First-principles data

Calculations on the decomposition of surface-bound CHCHCHCCHCHC to surface-bound CCHCHCCHCHC and hydrogen adatom on Rh(211) with optB88-vdW//rev-vdW-DF2 (remark: the same calculation in rev-vdW-DF2 missed its lab check) yield an intrinsic activation energy of the surface step, from the adsorbed reactant of 0.14 eV.
With r²SCAN+rVV10//rev-vdW-DF2, we obtain for the reaction MoCp(CO)2* → Mo(CO)2* + (Cp)* on Mo(111) (remark: the same calculation in rev-vdW-DF2 missed its lab check; DFT didn't follow the whole path) an intrinsic activation energy of the surface step, from the adsorbed reactant of 1.46 eV.
With optB88-vdW//rev-vdW-DF2, we obtain for the RuF dissociation step (RuF(a) → Ru(a) + F(a)) on Ru(0001) with an existing nitrogen adlayer of 5.9 atoms/nm² (1.02 nm² of surface per periodic cell) (remark: the same calculation in rev-vdW-DF2 missed its lab check on clean surfaces' barriers; the layer rearranges into a higher form than its reference, and a lower one may exist) an intrinsic activation energy of the surface step, from the adsorbed reactant of 0.99 eV, an E<sub>TS</sub> − E(separately adsorbed products) of 0.29 eV and a transition-state destabilization relative to the clean surface, both energies referenced to the gas (positive = less stable) of 0.49 eV.
With r²SCAN+rVV10//rev-vdW-DF2, we obtain for the decomposition of adsorbed CCHCHC to adsorbed CHCHC and adsorbed atomic carbon over the Si-terminated (021) surface of C49-phase TiSi<sub>2</sub> (lattice constants a < c < b) (remark: the same calculation in rev-vdW-DF2 missed its lab check) an intrinsic activation energy of the surface step, from the adsorbed reactant of 1.48 eV.